According to DFT (PBEsol), Co2Ti2Y (space group No. 139) has a formation energy of -0.32 eV/atom.
At the HSE06 hybrid DFT level, Li2MgNa2Te4Zn (space group No. 8) shows an average electron effective mass of 0.19 m0.
At the r2SCAN meta-GGA level, ScCo (space group Cmcm) shows a volumetric mass density of 5.259 g cm⁻³, an average nearest-neighbor distance of 2.468 Å, a cell parameter a of 3.762 Å, a lattice parameter b of 9.547 Å, a lattice constant c of 3.653 Å and a mean distance between the scandium site and the 7 closest atoms of 2.748 Å.
According to MS-B86bl, epsilon-molybdic anhydride has a median energy of optical excitations of 5.668 eV.
According to DFT (PBEsol), FeGe4NiY2 (space group No. 38) has a cell parameter a of 4.112 Å, a lattice parameter b of 4.100 Å, a lattice constant c of 16.47 Å, a volumetric mass density of 6.974 g cm⁻³ and an average nearest-neighbor distance of 2.475 Å.
According to r²SCAN+rVV10, Cu11Ru (space group No. 12) has a formation energy of 0.09 eV/atom.
According to r²SCAN+rVV10, Fe2Pt5Zn (space group No. 139) (no spin) has an electronic DOS in a window of about ±0.4 eV centered on the Fermi energy of 1.194 states/eV per atom and an energy difference E − E(FM start) of 1435 meV per Fe atom.
According to HSE06 hybrid DFT, Sr2AuCuP2 (space group P-6m2) has a bulk modulus B of 68 GPa.
According to OFR2, As3Ga5NP (space group No. 1) (P1 order with 40% unlike pairs) (remark: doubtful: it includes the strain energy of another functional's geometry) has a formation energy of -0.34 eV/atom.
According to PET-MAD-S 1.6 (machine-learned potential), Ba4SbTe2I (space group I4/mmm) has a bulk modulus B of 27 GPa.
At the GFN1-xTB (tight binding) level, Mo3S6Se2W (space group No. 44) (remark: doubtful: it relaxed to a cell whose proportions differ from the given one's by over 8%) shows an average electron effective mass of 0.82 m0.
According to DFT (PBEsol), Al5Pt2Ti (space group No. 139) (-1.2% uniaxial strain along [100]) has a mean atomic volume of 14.9 Å^3/atom.
At the HSE06 hybrid DFT level, F4GeNi (space group No. 15) (remark: doubtful: it includes the strain energy of another functional's geometry) shows a formation energy of -2.16 eV/atom.
According to SCAN, Al3BInN5 (space group No. 8) (remark: doubtful: it includes the strain energy of another functional's geometry) has a formation energy of -1.09 eV/atom.
At the HSE06 hybrid DFT level, Nb8Pd (space group No. 69) shows a formation energy of -0.07 eV/atom.
At the r2SCAN meta-GGA level, AgGe2Zr (space group No. 129) shows a bulk modulus B of 116 GPa.